First-principles data

transition-state structure for N diffusing into RhAl(110) (Al/Rh termination), N coverage 1.3 atoms/nm², between the most stable surface site and the most stable subsurface site up to 2.15 Å deep | rev-vdW-DF2 | height of N above the clean surface's top atoms: -0.31 Å | distance from N to the nearest Al: 1.81 Å | distance from N to the nearest Rh: 1.98 Å | Bader charge of N: -1.49 e
subsurface nitrogen occupying an interstitial position in Si-terminated PtSi(011), b<a<c axes, N at 1.3 atoms per nm², lowest-energy site in the 0–2.37 Å depth range | rev-vdW-DF2 (remark: a whole plane shifted sideways, so it may depend on the slab's size) | height of N above the clean surface's top atoms: -3.11 Å | distance from N to the nearest Si: 1.78 Å | distance from N to the nearest Pt: 2.14 Å | Bader charge of N: -1.99 e
N adsorbed on Ru(101̄0), weakest-bound of 7 N_ads per cell (10.1 nm⁻²), lowest-energy site, the rest coadsorbed | rev-vdW-DF2 (remark: metastable, as a structure with two adatoms bonded lies lower) | height of N above the clean surface's top atoms: 0.98 Å | distance from N to the nearest Ru: 1.86 Å | distance from N to the nearest other N of the layer: 2.79 Å | Bader charge of N: -0.75 e